ScMn2P2 in I4/mmm, no. 139 by PBEsol+DMFT → largest lasting moment of a d shell in the paramagnet 0.610 μB, largest instantaneous moment of a d shell 1.944 μB, mass enhancement of the quasiparticles 1.658